Calculated properties

Sb_3/β-Si₃N₄(101̄0), NH₂ density 4.5 nm⁻², NH density 4.5 nm⁻², energetically best arrangement flat on the substrate by r2SCAN+rVV10 → closest Sb···Sb contact within the cluster 2.76 Å, distance to the nearest surface N atom 2.34 Å, net Bader charge of the cluster -0.08 e, net spin magnetization of the cluster by Hirshfeld partitioning 1.0 Bohr magnetons, cluster–support adhesion energy, E_adh (gas-phase cluster fixed in the adsorbed geometry as reference, positive for binding) 1.23 eV